r2SCAN molecular dynamics run on Si₀.₅Ge₀.₅(100)-(2×1) with one H per dimer atom plus 19.6 additional O per nm², recoil ejection of SiO from the surface, kick along the outward normal to the group SiO as a whole with ligands that it shared with its neighbours, which has 2 Si-O, 1 Si-Ge and 1 O-Si bonds to the surface and whose Si lies 4.75 Å below the highest atom, 1.22 nm² cell at 0 K, one trajectory after a recoil of 16.37 eV (remark: may be off, as the trajectory didn't conserve energy well) finished: gain in potential energy (at 121.59 fs) = 11.26 eV, gain in potential energy (at 154.59 fs) = 10.68 eV, gain in potential energy (at 192.09 fs) = 10.83 eV, gain in potential energy (at 229.59 fs) = 11.30 eV, gain in potential energy (at 265.59 fs) = 10.70 eV
r2SCAN molecular dynamics run on pristine Mo(110) after an uptake of 3.6 S atoms nm⁻², recoil ejection of Mo from the surface, out-of-plane outward kick to Mo, recoil energy 8.081 eV, surface bonds 10 Mo-Mo and 1 Mo-S, 1.68 Å below the highest atom, 0.84 nm² cell, T 0 K, one MD run finished: gain in potential energy (at 135.73 fs) = 6.81 eV, gain in potential energy (at 173.95 fs) = 6.97 eV, gain in potential energy (at 216.42 fs) = 7.11 eV
r2SCAN molecular dynamics run on (110)-oriented Si slab with one Si-H bond per top atom, to which 0.8 HCl per nm² is then added, recoil ejection of SiCl from the surface, individual trajectory after a 10.49 eV surface-normal kick toward the vacuum on SiCl as a whole, linked to the slab by 3 Si–Si bonds, its Si located 2.59 Å below the uppermost atom, 1.25 nm² cell at 0 K finished: gain in potential energy (at 9.31 fs) = 0.85 eV, gain in potential energy (at 19.17 fs) = 2.30 eV, gain in potential energy (at 31.51 fs) = 4.17 eV, gain in potential energy (at 43.43 fs) = 5.55 eV, gain in potential energy (at 61 fs) = 6.98 eV, gain in potential energy (at 83 fs) = 7.88 eV
r2SCAN molecular dynamics run on pristine Al(111) after an uptake of 14.5 Cl atoms nm⁻², recoil ejection of AlCl from the surface, kick along the outward normal to the group fragment of 1 Al and 1 Cl as a whole with ligands that it shared with its neighbours, which has 8 Al-Al and 1 Cl-Al bonds to the surface and whose Al lies 5.68 Å below the highest atom, 0.83 nm² cell at 0 K, one trajectory after a recoil of 11.31 eV finished: gain in potential energy (at 8.97 fs) = 0.56 eV, gain in potential energy (at 18.46 fs) = 1.99 eV, gain in potential energy (at 28.52 fs) = 4.16 eV, gain in potential energy (at 41.18 fs) = 5.55 eV, gain in potential energy (at 59.81 fs) = 5.76 eV, gain in potential energy (at 83.73 fs) = 6.27 eV